1. ordered WS1.5Se0.5, ultrathin sheet: PBEsol energy of formation -0.8 eV/atom
2. ordered Ge0.5Si0.5O2 (Cmmm): PBEsol energy of formation -2.3 eV/atom
3. Zn2Ga2O5 (P6_3/mmc): SevenNet-l3i5 (machine-learned potential) energy of formation -1.6 eV/atom
4. Ca2ZnF6 (Immm): PBE (remark: doubtful: it includes the strain energy of another functional's geometry) energy of formation -3.3 eV/atom